Al4AsSb3 (I-42m) by rSCAN → calculated energy band gap 1.38 eV